Formula; Case; Method; Distance between the central Y and the leaving O [Å]; Imag. freq. (abs. value) [cm⁻¹]
TS2 for cleavage of the Y–O bond of the Y2O3 model cluster Y(OH)F(H2O)-OY(OH)2(H2O) by HF in water; "3 further explicit waters, etchant at 1 mol/L, a path on which the metal first binds the new group; at this point: Y-O breaks"; B3LYP-D4/C-PCM; 3.221; 82
the second transition state in the aqueous cleavage of the Y-O bond of YCl2(H2O)-OY(OH)2(H2O) (a cluster model of Y2O3) by HF; "3 further explicit waters, etchant at 1 mol/L, a path on which the metal first binds the new group; at this point: Y-O breaks"; B3LYP-D4/C-PCM; 3.229; 89